Formula, Case, Method, Remark, Result
amorphous SiO2 with 4.1×10¹⁴ OH/cm², "reaction CH3O3S* + H2 → MeSO3H + H* at a full inhibitor layer of methanesulfonic acid (bound by MeSO3H + OH* → CH3SO3* + H2O; 3.4 per nm²), cell footprint 1.45 nm², gas pressure set to 10 Pa", transition-state theory on r²SCAN+rVV10, this method missed its lab check on layers' densities and losses; one patch of a glass that a learned potential made; the slab has a lower form, log10 of the rate constant of desorption of the gaseous product in s⁻¹ (250 °C) 10.7; log10 of the reaction probability per collision (250 °C) -19.7
amorphous Al2O3 with 7.2 OH per nm², "reaction O-H* + PH3 → O-PH2* + H2, 1.11 nm² cell, gas at 10 Pa", transition-state theory on HSE06-D3(BJ)//r²SCAN+rVV10, not checked against measurements; one patch of a glass that a learned potential made; other bonds change too; the slab has a lower form, log10 of the rate constant of desorption of the gaseous product in s⁻¹ (250 °C) 12.6
"amorphous Si3N4, surface groups: 4.3 NH2/nm² + 4.3 NH/nm²", "reaction N-H* + Ru(EtCp)2 → N-Ru(EtCp)* + EtCpH (Ru(EtCp)2 = bis(ethylcyclopentadienyl)ruthenium) at a full inhibitor layer of dichlorodimethylsilane (bound by SiMe2Cl2 + H* → SiC2H6Cl* + HCl; 2.6 per nm²), less one molecule per cell,, cell footprint 1.16 nm², gas pressure set to 10 Pa", transition-state theory on r²SCAN+rVV10, not checked against measurements; its edge-sharing tetrahedra may be unusually reactive; one patch of a glass that a learned potential made; the slab has a lower form; with estimated vibrations, log10 of the rate constant of desorption of the gaseous product in s⁻¹ (250 °C) 8.9; log10 of the reaction probability per collision (250 °C) -23.3